{"compound": "ScNi₂P₂", "space_group": "No. 164", "system": "zirconium dopant on a scandium site (ZrSc), 1 in 6", "method": "optPBE-vdW", "remark": "doubtful: it includes the strain energy of another functional's geometry", "substitution energy [eV]": -0.03}
{"compound": "TlSe-type In₀.₅Ga₀.₅Te", "system": "cobalt dopant on an indium site (CoIn), 1 in 8", "method": "DFT-HSE06", "remark": "doubtful: it includes the strain energy of another functional's geometry", "substitution energy [eV]": 1.79}
{"compound": "Pt₃Cu₅", "space_group": "No. 65", "system": "neutral copper antisite on the platinum site (CuPt) (next to 10 Cu and 2 Pt), 32-atom cell", "method": "DFT-r2SCAN", "density of electronic states g(E) within roughly 0.4 eV on either side of the Fermi level [states/eV per atom]": 0.581}
{"compound": "MgCd2Cl6", "space_group": "C2/m", "system": "sheet, 2 layers", "method": "TASK", "E_vac − E_CBM [eV]": 2.59}
{"compound": "Ti₆Ga₂N", "space_group": "No. 123", "system": "neutral gallium monovacancy (VGa), 36-atom cell, from the pure elements", "method": "DFT-HSE06", "remark": "doubtful: it includes the strain energy of another functional's geometry", "E_form [eV]": 3.47}
{"compound": "Ca₃Mg₂In₂", "space_group": "No. 71", "method": "BLYP", "density of electronic states g(E) within roughly 0.2 eV on either side of the Fermi level [states/eV per atom]": 0.492, "arithmetic mean of the Voigt and Reuss shear moduli [GPa]": 18.80, "polycrystalline Young's modulus (Hill) [GPa]": 46.28, "Poisson's ratio (Hill)": 0.231, "polycrystalline P-wave velocity [km/s]": 4.158, "vt (polycrystal) [km/s]": 2.460}
{"compound": "MgPt₁₂Ga₃", "space_group": "No. 123", "system": "neutral platinum antisite on the gallium site (PtGa) (site 2 of 2), 32-atom cell, from the pure elements", "method": "PET-OMAD-S (machine-learned potential)", "E_form [eV]": 1.91}
{"compound": "Zn4SnGeO8", "space_group": "I-4m2", "system": "Sb substituting for Zn, 1 in 8", "method": "DFT-r2SCAN", "substitution energy [eV]": 3.00}
{"compound": "ordered Hf₂.₅Zr₀.₅Co", "space_group": "No. 8", "method": "DFT-r2SCAN", "average distance from Zr to its 2 nearest neighbors [Å]": 2.560, "average distance from Hf to its 2 nearest neighbors [Å]": 2.568}
{"compound": "CaZnCdTeO6", "space_group": "R3", "method": "DFT-PBEsol", "ΔHf [eV atom⁻¹]": -1.65}
{"compound": "MgAu₂AgAl₂", "space_group": "No. 164", "system": "(101̄0) facet, 11.6 Å film", "method": "PET-MAD-S 1.6 (machine-learned potential)", "surface energy per unit area [J m⁻²]": 1.22}
{"compound": "BaAl₂Te₄", "space_group": "No. 125", "system": "(1 0 0) facet, 8.4 Å film", "method": "DFT-r2SCAN", "calculated E_gap [eV]": 2.51}
{"compound": "Zn2SiGeAs4", "space_group": "Ama2", "method": "DFT-PBEsol", "calculated E_gap [eV]": 0.00}
{"compound": "Ba2CaUO6", "space_group": "P21/c", "system": "(010) surface, 6.1 Å film", "method": "DFT-r2SCAN", "ionization energy [eV]": 4.74}
{"compound": "K₂BaMnV₂O₈", "space_group": "No. 164", "system": "neutral oxygen monovacancy (v_O) (2-fold site), 28-atom cell, from the pure elements", "method": "DFT-r2SCAN", "E_form [eV]": 5.43}
{"compound": "Ga-III", "space_group": "I4/mmm", "system": "(110) surface, 10.0 Å film", "method": "DFT-r2SCAN", "mean NN distance [Å]": 2.829, "film thickness measured between the outermost atomic centers [Å]": 8.068, "minimum interatomic distance [Å]": 2.820}
{"compound": "Pd₂Sn₃", "space_group": "No. 194", "method": "DFT-PBEsol", "bulk modulus B0 [GPa]": 103}
{"compound": "Sr₂PdCu₄Sb₃", "space_group": "No. 21", "system": "arsenic dopant on an antimony site (AsSb) (4-fold site), 1 in 9", "method": "r2SCAN+SOC", "remark": "doubtful: it includes the strain energy of another functional's geometry", "substitution energy [eV]": -0.04}
{"compound": "ScCuOS", "space_group": "No. 166", "method": "MACE-MPA-0+D3(BJ) (machine-learned potential)", "ΔHf [eV atom⁻¹]": -2.07}
{"compound": "Ti₃Co₂Al₃", "space_group": "No. 189", "system": "(101̄0) facet, 17.4 Å film", "method": "DFT-HSE06", "density of electronic states g(E) within roughly 0.2 eV on either side of the Fermi level [states/eV per atom]": 0.436}
{"compound": "ordered Ga₀.₃₇₅Al₀.₆₂₅P₀.₂₅As₀.₇₅", "space_group": "No. 160", "method": "HISS", "calculated maximum bandgap in the neighbourhood of the Fermi energy [eV]": 2.042, "calculated energy gap between occupied and unoccupied states [eV]": 2.042}
{"compound": "Mg3Cd3SSe5", "space_group": "Cm", "system": "Bi substituting for Mg (site 2 of 3), 1 in 9", "method": "MS2", "remark": "doubtful: it includes the strain energy of another functional's geometry", "substitution energy [eV]": 3.82}
{"compound": "ordered Hf₀.₅Zr₀.₅WC₂", "space_group": "No. 12", "system": "(0 1 0) facet, 6.3 Å film", "method": "DFT-r2SCAN", "calculated E_gap [eV]": 0.00}
{"compound": "MgLa₂O₄", "space_group": "No. 64", "system": "(1 1 0) facet, 7.5 Å film", "method": "DFT (LDA)", "remark": "doubtful: it includes the strain energy of another functional's geometry", "surface energy per unit area [J m⁻²]": 1.47}
{"compound": "ordered Mg₀.₄Cd₀.₆S₀.₆Te₀.₄", "space_group": "No. 160", "system": "(112̄0) facet, 8.5 Å film", "method": "WC", "ionization energy [eV]": 5.41}
{"compound": "V₈W", "space_group": "No. 139", "method": "r2SCAN+D3(BJ)", "density of electronic states g(E) within roughly 0.2 eV on either side of the Fermi level [states/eV per atom]": 1.446}
{"compound": "nickel dioxide (NiO₂)", "system": "chlorine dopant on an oxygen site (ClO) in a sheet, 1 in 24", "method": "HSEsol", "remark": "doubtful", "ionization energy [eV]": 8.22}
{"compound": "Sc₃Ir₂Zn", "space_group": "No. 123", "system": "(1 0 1) facet, 6.1 Å film", "method": "DFT-HSE06", "WF [eV]": 3.50}
{"compound": "Ta3WRu2", "space_group": "P4/mmm", "system": "(101) surface, 6.0 Å film", "method": "r2SCAN+SOC", "density of electronic states g(E) within roughly 0.2 eV on either side of the Fermi level [states/eV per atom]": 0.991}
{"compound": "Cs₂BiF₆", "space_group": "No. 225", "system": "(1 1 1) facet, 10.7 Å film", "method": "SevenNet-0 (machine-learned potential)", "surface energy per unit area [J m⁻²]": 0.04}
{"compound": "La₂PdCuGe₂", "space_group": "No. 187", "method": "DFT-r2SCAN", "density of electronic states g(E) within roughly 0.2 eV on either side of the Fermi level [states/eV per atom]": 0.486}
{"compound": "ordered Mg₀.₂₅Hg₀.₂₅Zn₀.₂₅Cd₀.₂₅S", "space_group": "No. 6", "method": "MACE-MPA-0 (machine-learned potential)", "arithmetic mean of the Voigt and Reuss shear moduli [GPa]": 18.46, "polycrystalline Young's modulus (Hill) [GPa]": 49.77, "Γ-point frequency of the computational cell's topmost phonon branch [cm^-1]": 329.1, "E_mix (ref. MgHgZn₂S₄ and MgHgCd₂S₄, both R3m) [meV atom⁻¹]": -1.516, "Poisson's ratio (Hill)": 0.348, "polycrystalline P-wave velocity [km/s]": 4.160}